Simulation summary

Formula, Space group, Case, Theory, Mean absolute local magnetic moment [μB], Highest absolute value of the atom-resolved magnetic moments m_i [μB]
CoSi, P213, "randomly placed Co atoms on Si sites, 6.2 per 100 lattice sites, or 12% of the Si sites, begun with parallel moments", LDA on PBEsol geometries, 0.14, 1.47